First-principles data

SCAN+rVV10 run on orthorhombic ZnAlGaO4 (Imma, orthorhombic) finished: energy of mixing ΔE_mix (reference states: ZnGa2O4 and ZnAl2O4, both in space group Fd-3m) = 8.692 meV per atom